Calculated properties

PET-OMat-S (machine-learned potential) predicts that TiCuAl2 [Fm-3m] has a volume of 14.8 Å³/atom.
r2SCAN meta-GGA predicts that Ru2AlNi [Pmm2] has a volume of 12.9 Å³/atom.
HSE06 hybrid DFT gives CdSnSe2 [P4/mmm] a volume of 25.0 Å³/atom.
HSE06 hybrid DFT gives TaV5W2 [I4/mmm] a volume of 14.3 Å³/atom.
PET-OMAD-S+D3(BJ) (machine-learned potential) predicts that LuCoH6 [R-3m] (+1.5% biaxial strain in the (0001) plane) has a volume of 6.8 Å³/atom.
PET-OMAD-S (machine-learned potential) predicts that Ta3TiCo2 [Fmm2] has a volume of 14.8 Å³/atom.
GGA-PBEsol gives Co2ZrGe2 [I4/mmm] (-1.6% biaxial strain in the (110) plane) a volume of 13.9 Å³/atom.
HSE06 hybrid DFT gives CoPS (cobalt phosphosulphide) [Pmn21] (+2% uniaxial strain along [100]) a volume of 13.5 Å³/atom.
r2SCAN+D3(BJ) gives W3MoS4O4 [Pm] a volume of 14.6 Å³/atom.
HSE03 gives NbCo2Pt [Fm-3m] a volume of 14.2 Å³/atom.
r2SCAN meta-GGA gives Ba4Sc4AsP3 [I4mm] a volume of 32.7 Å³/atom.
rVV10 predicts that Sr2TeBr2 [R-3m] has a volume of 36.9 Å³/atom.